Calculations on the gas-phase protolysis SiH2Cl2 + CH3C(O)OH → SiH2ClOC(CH3)(O) + HCl with CCSD(T)//ωB97X-D3(BJ) yield an enthalpy of reaction at 298 K of -2.4 kJ mol⁻¹.
With PW6B95-D3(BJ)//ωB97X-D3(BJ), we obtain for the gas-phase ligand exchange Rh(Me-amd)(CO)2 + AlCl3 → RhCl(CO)2 + Al(Me-amd)Cl2 (Me-amd: N,N'-dimethylacetamidinate) (remark: not checked against measurements) an enthalpy of reaction at 298 K of -28.7 kJ mol⁻¹.
Calculations on gas-phase ligand exchange between SnH₃Cl and SiH₄ to form SnH₄ and SiH₃Cl with ωB97M-V//ωB97X-D3(BJ) (remark: not checked against measurements) yield an enthalpy of reaction at 298 K of -4.0 kJ mol⁻¹, a reaction Gibbs free energy (T = 100 °C, p = 1 bar) of -3.5 kJ mol⁻¹, a reaction Gibbs free energy (T = 200 °C, p = 1 bar) of -3.4 kJ mol⁻¹, a reaction Gibbs free energy (T = 300 °C, p = 1 bar) of -3.2 kJ mol⁻¹ and a reaction Gibbs free energy (T = 400 °C, p = 1 bar) of -3.0 kJ mol⁻¹.
Calculations on the gas-phase ligand-exchange pathway from Si(CH₃)₄ + SiH₃N(CH₃)₂ to Si(CH₃)₃(N(CH₃)₂) + SiH₃CH₃ with r2SCAN-D4//ωB97X-D3(BJ) (remark: not checked against measurements) yield an enthalpy of reaction at 298 K of -7.1 kJ mol⁻¹.
With ωB97M(2)//PBE0-D3(BJ), we obtain for the gas-phase reaction Zn(C2H5)2 → Zn(CH3CH) + C2H6 (remark: not checked against measurements) a reaction enthalpy at 298 K of 259.2 kJ mol⁻¹.
Calculations on the ligand-exchange reaction Cu(iPr-AMD) + Al(C₂H₅)₃ → Cu(C₂H₅) + Al(iPr-AMD)(C₂H₅)₂ in the gas phase (iPr-amd: N,N'-diisopropylacetamidinate) with PW6B95-D3(BJ)//ωB97X-D3(BJ) (remark: not checked against measurements) yield an enthalpy of reaction at 298 K of -138.0 kJ mol⁻¹.
Calculations on the protolysis of Rh(acac)(cod) by H₂O₂ in the gas phase, giving Rh(OOH)(cod) and Hacac (Hacac: acetylacetone (enol), acac: acetylacetonate, cod: 1,5-cyclooctadiene) with ωB97M-V//ωB97X-D3(BJ) (remark: this method missed its lab check on transition metals' reaction enthalpies) yield an enthalpy of reaction at 298 K of 99.1 kJ mol⁻¹, a reaction Gibbs free energy (T = 100 °C, p = 1 bar) of 88.2 kJ mol⁻¹, a reaction Gibbs free energy (T = 200 °C, p = 1 bar) of 84.9 kJ mol⁻¹, a reaction Gibbs free energy (T = 300 °C, p = 1 bar) of 81.7 kJ mol⁻¹ and a reaction Gibbs free energy (T = 400 °C, p = 1 bar) of 78.5 kJ mol⁻¹.
Calculations on the gas-phase reaction CH3CH2N(CH3)CH3 → HN(CH3)2 + C2H4 with r2SCAN+rVV10//PBE0-D3(BJ) (remark: not checked against measurements) yield a reaction enthalpy at 298 K of 96.3 kJ mol⁻¹.